Computed values

Formula & Symmetry & System & Functional & Remark & Result \\
\hline
sinoite (disilicon dinitride oxide) & - & phosphorus-for-silicon substitution, global-minimum configuration found for each charge state & hybrid DFT (HSE06) & not checked against measurements & formation enthalpy change ΔH$_f$ of the defect (q = +1, E$_F$ = E$_{VBM}$) at -1.5% hydrostatic volumetric strain -105 meV; formation enthalpy change ΔH$_f$ of the defect (q = +1, E$_F$ = E$_{VBM}$) at +1.5% hydrostatic volumetric strain 99 meV; strain-induced shift in formation energy under -2% in-plane biaxial strain on (001), q = +1, E$_F$ = E$_{VBM}$ -258 meV; strain-induced shift in formation energy under +2% in-plane biaxial strain on (001), q = +1, E$_F$ = E$_{VBM}$ 215 meV; change in defect formation energy at -1% strain under uniaxial stress along [100], charge state +1, Fermi level at the VBM -57 meV; change in defect formation energy at +1% strain under uniaxial stress along [100], charge state +1, Fermi level at the VBM 58 meV \\
AlN(0001), with NH2 on three in four of the top Al atoms and NH3 on the rest, carrying the product of Ru(tmm)(CO)3 → Ru(tmm)(CO)2* + CO & - & reaction Ru(tmm)(CO)2* + H2 → RuH(CO)2(tmm·H)* (and then RuC6H8O2 leaves to the gas), 1.00 nm² surface unit cell & HSE06-D3(BJ)//r2SCAN+rVV10 & not checked against measurements; the polar slab has an unscreened field; the precursor's own reaction is doubtful & reaction energy from the separated reactants to the adsorbed products, with the surface annealed -0.70 eV; ΔE$_{rxn}$ (separated reactants → separated products, surface annealed) -0.08 eV; energy of desorption of the volatile product 0.62 eV \\
amorphous SiO2 with 4.1 Si-CH3 per nm² & - & O atom (in CH2O2; bonded to C, and to Si of the surface) of reacted HCOOH (turned into C2H5O2 (with CH3 from the slab, on Si)), coverage 0.69 per nm² & HSE06 ΔSCF on r2SCAN+rVV10 geometries & not checked against measurements; one small patch, and a learned potential made the glass; other products may be lower & O 1s core-level shift (CLS) from the line of O bound to C in gas-phase HCOOH -1.48 eV \\
Ru adatom on a free-standing 1T-SnS$_2$ monolayer containing a single top-layer S vacancy & - & adatom binding site reached from the lower side & r2SCAN+rVV10 & - & QTAIM charge of Ru 0.41 e; Hirshfeld magnetic moment of Ru 0.00 Bohr magnetons; net spin moment 0 Bohr magnetons; distance of closest approach between Ru and S atoms 2.22 Å; distance of closest approach between Ru and Sn atoms 2.55 Å \\
glassy InGaZnO$_4$ & - & O atom (bonded to 1 In and 3 Zn; 3.05 Å from the defect) at interstitial H (charge -1; as H on metal; nearest metals Zn at 1.7 Å, Zn at 1.7 Å, Ga at 2.2 Å, In at 2.8 Å and In at 3.0 Å) & LAK on r2SCAN geometries & such values missed their lab check; a learned potential made the glass; usually not the lowest form at this charge & C_Q (e²qQ/h) of ¹⁷O -1.92 MHz \\
the gas-phase reaction GaEt3(py) → GaEt3 + pyridine & - & py: pyridine & CCSD(T)//PBE0-D3(BJ) & - & DH_298 (bond dissociation enthalpy) 85.1 kJ/mol \\
gas-phase dissociative ionization e⁻ + ZnEt(vinyl) → Zn(vinyl) + C2H5⁺ + 2 e⁻ & - & - & r2SCAN-D4//ωB97X-D3(BJ) & not checked against measurements & thermodynamic threshold (T = 0 K) 10.95 eV \\
orthorhombic KGa & Pnma & structure optimized with r2SCAN, axes chosen so that a > c > b & HSE06 + Boltzmann transport with a constant mean free path & not checked against measurements; this method found a gap on its coarse mesh, which may be false & three-axis-averaged transverse orbital Δρ/ρ(0) at Bℓ = 100 T nm (ℓ the mean free path) 7.2 %; three-axis-averaged transverse orbital Δρ/ρ(0) at Bℓ = 1000 T nm (ℓ the mean free path) 120 %; orbital LMR at B × MFP = 100 T nm (mean of three axes) 3.8 %; orbital LMR at B × MFP = 1000 T nm (mean of three axes) 39 % \\
polar orthorhombic (Pca21) Hf$_{0.5}$Zr$_{0.5}$O$_2$ with B on 12.5% of the cation sites and compensating vacancies on 3.12% of the O sites & - & zero stress, one Hf$_{14}$Zr$_{14}$B$_4$O$_{62}$ SQS supercell, coherent switching path through the t-phase & DFT (r2SCAN) & not checked against measurements; the tetragonal structure is no minimum here, so the path may pass by others & polarization reversal barrier 100.7 meV per formula unit; energy offset of the reversed-polarization state from the starting state, without dopant migration 12.2 meV per formula unit; ferroelectric polarization P$_s$ along c, half of the total reversal 2P_s 39.1 μC/cm² \\
aqueous conversion of [B(H2PO4)(OH)2] (trigonal planar, singlet, ligand bound by 1 phosphoryl O, protonated at phosphoryl O ×2) to [B(H2PO4)(OH)2(H2O)] (tetrahedral, singlet, ligand bound by 1 phosphoryl O, protonated at phosphoryl O ×2) & - & balanced by liquid water; ligand, in any protonation state: phosphate & LC-ωPBE-D3(BJ)/SMD//B3LYP-D4 with no outer waters & not checked against measurements & standard Gibbs free energy change at 25 °C 24.6 kJ/mol \\
amorphous In-Ga-Zn oxide (In:Ga:Zn = 1:3:6) & - & O atom (bonded to 2 In and 1 Zn; to 1 In, 1 Ga and 2 Zn without the defect; 2.03 Å from the defect) at an O vacancy (charge +2; the missing O was bonded to 2 In, 1 Ga and 1 Zn; nearest metals In at 2.0 Å, Zn at 2.2 Å, Ga at 2.3 Å, In at 2.7 Å and Zn at 3.3 Å) & LAK on r2SCAN geometries & such values missed their lab check; a learned potential made the glass; includes a lasting rearrangement of the glass & C_Q (e²qQ/h) of ¹⁷O 4.88 MHz \\
Ru(C$_2$H$_5$)(CO)(ads) → Ru(CO)(ads) + C$_2$H$_5$(ads) on Ru(10$\bar{1}$1) & - & - & rev-vdW-DF2 & - & breaking Ru-C bond distance at the TS 2.96 Å; absolute value of the transition-state imaginary frequency, frozen slab 167 cm-1; Q$_{ads}$^TS (Bader, net) -0.60 e; change in forward activation energy on including zero-point energy -0.04 eV \\
bare (110) face of tungsten & - & reaction Hf(OtBu)4 → C16H35HfO4* + H* (by C-H scission; Hf(OtBu)4 = tetrakis(tert-butoxo)hafnium) at a full inhibitor layer of acetic acid (bound by AcOH → C2H3O2* + ½ H2; 7.4 per nm²), less one molecule per cell,, 1.48 nm² surface unit cell & optB88-vdW//r2SCAN+rVV10 & not checked against measurements; a higher saddle may lie on the way & E$_{TS}$ relative to the separated reactants 2.53 eV; energy barrier with respect to the adsorbed state 3.43 eV; transition-state energy difference between the inhibited and uninhibited surfaces (inhibited − uninhibited, each at its best site) 4.89 eV \\
Tc–Ir pair (neutral atoms, isolated) & - & spin-polarized (unrestricted), lowest state found & scalar-relativistic r2SCAN & - & ⟨S²⟩(R = 0.8 Å) 6.10; ⟨S²⟩(R = 0.9 Å) 6.04; ⟨S²⟩(R = 1 Å) 6.03; ⟨S²⟩(R = 1.1 Å) 6.01; ⟨S²⟩(R = 1.2 Å) 2.00; ⟨S²⟩(R = 1.3 Å) 2.00 \\
a Si dangling bond (backed by two Si and one O) near the interface of SiO2 on Si(001) & - & 1.2 Å into the Si from interface 1, total charge 0, reaction: Si-H + H2O → Si-OH + H2 & HISS + transition-state theory with a kT/h prefactor & one path at one site in one model; not checked against measurements & common logarithm of the forward rate coefficient in s⁻¹, with zero-point correction, at 125 °C -3.5; common logarithm of the forward rate coefficient in s⁻¹, with zero-point correction, at 400 °C 3.4 \\
α-titanium & P6$_3$/mmc & zinc substitutional & DFT (PBEsol) & this method missed its lab check & change in defect formation energy at -1.5% volumetric strain under hydrostatic deformation -43 meV; change in defect formation energy at +1.5% volumetric strain under hydrostatic deformation 41 meV; strain-induced change in formation energy, (001) biaxial strain of -2% -94 meV; strain-induced change in formation energy, (001) biaxial strain of +2% 76 meV; strain-induced shift in formation energy, uniaxial stress along [100], ε = -1% -11 meV; strain-induced shift in formation energy, uniaxial stress along [100], ε = +1% 15 meV \\